{"formula": "pristine W(110) compared to a-SiO2 with a surface OH density of 4.1 per nm²", "case": "initial uptake of bis(cyclopentadienyl)dimethylhafnium after the inhibitor acetylacetone (enol) (100 Pa; a full layer wherever it stays), precursor at 10 Pa", "xc": "transition-state theory on rev-vdW-DF2//r²SCAN+rVV10 (no better than guessing on published processes)", "remark": "this method missed its lab check on sticking probabilities; first steps on ideal surfaces, not a film's selectivity; one patch of a glass that a learned potential made; the slab has a lower form; this approach missed its lab check on selectivity; uptake on W(110) is rough", "log10 of the uptake rate on W(110) over that on SiO2 (150 °C)": -27.9, "log10 of the uptake rate on W(110) over that on SiO2 (250 °C)": -24.0, "log10 of the uptake rate on W(110) over that on SiO2 (350 °C)": -21.2}